Computed values

Within PBE+U, KNa6VO6 (space group R-3m) is found to have a formation energy of -1.7 eV atom⁻¹.

tetragonal CNTi2V2 (space group I-4m2, No. 119) was studied in PBE (remark: doubtful: it includes the strain energy of another functional's geometry), where its formation energy equals -0.8 eV atom⁻¹.

tetragonal Al3AsSb2 (space group I-4m2, No. 119) was studied in LDA, where its formation energy equals -0.2 eV atom⁻¹.

monoclinic Al4Co3 (space group C2/m, No. 12) was studied in PBE, where its formation energy equals -0.2 eV atom⁻¹.

cubic MnOsScV (space group F-43m, No. 216) was studied in r²SCAN (remark: doubtful), where its formation energy equals -0.3 eV atom⁻¹.

Within PET-OMat-S (machine-learned potential), hexagonal AlNb (space group P-6m2, No. 187) is found to have a formation energy of -0.2 eV atom⁻¹.

Within SevenNet-l3i5 (machine-learned potential), trigonal CN2NbTa2 (space group P3m1, No. 156) is found to have a formation energy of -0.8 eV atom⁻¹.

tetragonal Al2CoRh (space group P4/mmm, No. 123) was studied in RPBE, where its formation energy equals -0.8 eV atom⁻¹.